Computed values

[ωB97X-D3(BJ)] gaseous Pd(OH)(Me-amd), name: (N,N'-dimethylacetamidinato)(hydroxo)palladium: q_Hirshfeld(Pd) = 0.58 e, Hirshfeld (stockholder) charge of coordinated OH = -0.41 e, Hirshfeld charge of the N,N'-dimethylacetamidinate ligand = -0.17 e